DFT results

- indium gallium oxide (amorphous, 2 In per 1 Ga), O atom (bonded to 3 In and 1 Ga at 2.08 to 2.15 Å), defect-free, quenched sample 8: DFT (r2SCAN) (remark: such values missed their lab check; a learned potential made the glass) ¹⁷O quadrupole coupling C_Q (eQV_zz/h) -2.64 MHz, EFG asymmetry parameter η 0.60
- gallium zinc oxide (amorphous, 1 Ga per 1 Zn), O atom (bonded to 2 Ga and 1 Zn; 3.81 Å from the defect) at interstitial H (charge +1; as a hydroxyl; nearest metals Zn at 2.4 Å, Zn at 2.5 Å, Zn at 2.5 Å, Ga at 3.0 Å and Zn at 3.0 Å): HSE06 on r2SCAN geometries (remark: such values missed their lab check; a learned potential made the glass) ¹⁷O quadrupole coupling C_Q (eQV_zz/h) 5.20 MHz
- indium gallium oxide (amorphous, 1 In per 5 Ga), O atom (bonded to 2 In and 2 Ga; 3.27 Å from the defect) at an O vacancy holding one H (charge -1; as H on metal; the missing O was bonded to 3 Ga; nearest metals Ga at 1.7 Å, Ga at 1.8 Å, Ga at 2.2 Å, In at 3.2 Å and Ga at 3.4 Å): HSE06 on r2SCAN geometries (remark: such values missed their lab check; a learned potential made the glass; metals trap two of the electrons, and in HSE06 such forms are almost never as stable as charge +1) ¹⁷O quadrupole coupling C_Q (eQV_zz/h) 1.05 MHz
- gallium zinc oxide (amorphous, 2 Ga per 1 Zn), O atom (bonded to 1 Ga and 2 Zn; 2.53 Å from the defect) at an O vacancy with one H 2.5 Å away (charge -1; as H on metal; the missing O was bonded to 2 Ga and 2 Zn; the metals nearest to the vacant site are Zn at 1.6 Å, Ga at 2.1 Å, Ga at 2.2 Å, Zn at 2.4 Å and Ga at 3.6 Å): DFT (r2SCAN) (remark: such values missed their lab check; a learned potential made the glass; metals trap two of the electrons) ¹⁷O quadrupole coupling C_Q (eQV_zz/h) 5.23 MHz, EFG asymmetry parameter η 0.85
- amorphous In-Ga-Zn oxide (In:Ga:Zn = 2:3:1), O atom (bonded to 1 In and 2 Ga; 3.44 Å from the defect) at an O vacancy holding one H (charge +1; as H on metal; the missing O was bonded to 3 In; nearest metals In at 2.0 Å, In at 2.1 Å, In at 2.4 Å, Ga at 3.1 Å and Zn at 3.3 Å): DFT (r2SCAN) (remark: such values missed their lab check; a learned potential made the glass) ¹⁷O quadrupole coupling C_Q (eQV_zz/h) 4.24 MHz, EFG asymmetry parameter η 0.82
- a-InGaZnO (In:Ga:Zn = 1:4:1), O atom (bonded to 1 In, 2 Ga and 1 Zn; to 2 Ga and 1 Zn without the defect; 3.16 Å from the defect) at an O vacancy with one H 3.1 Å away (charge -1; as H on metal; the missing O was bonded to 3 Ga; the metals nearest to the vacant site are Ga at 1.6 Å, Ga at 2.3 Å, Ga at 2.6 Å, Ga at 3.0 Å and Zn at 3.2 Å): DFT (r2SCAN) (remark: such values missed their lab check; a learned potential made the glass; it may ionize in a larger cell; metals trap two of the electrons, and in HSE06 such forms are almost never as stable as charge +1; includes a lasting rearrangement of the glass) ¹⁷O quadrupole coupling C_Q (eQV_zz/h) -4.22 MHz, EFG asymmetry parameter η 0.68
- gallium zinc oxide (amorphous, 5 Ga per 1 Zn), O atom (bonded to 1 Ga and 2 Zn; 3.92 Å from the defect) at interstitial H (charge +1; as a hydroxyl; nearest metals Ga at 2.3 Å, Zn at 2.3 Å, Ga at 2.6 Å, Ga at 2.7 Å and Ga at 2.8 Å): LAK on r2SCAN geometries (remark: such values missed their lab check; a learned potential made the glass; includes a lasting rearrangement of the glass) ¹⁷O quadrupole coupling C_Q (eQV_zz/h) 4.95 MHz